formula, space group, system, functional, remark, "change in relaxed work of separation per P atom (bulk-to-surface segregation energy, negative if embrittling) [eV]", "relaxed (W_sep − W_sep,pure)/W_sep,pure [%]", energy per unit cross-sectional area to cleave into two relaxed surfaces [J m-2]
AlN (aluminum nitride), P63mc, "cleavage along a (10-10) plane doped with P at N sites, wurtzite structure, 1.62 P per nm² or 1 per 4 primitive cells of the plane, neutral cell, cut between atomic planes 1.79 Å apart, with Al and N outermost on both sides", r2SCAN, not checked against measurements; may depend on the slab's thickness, -2.97, -15.9, 4.07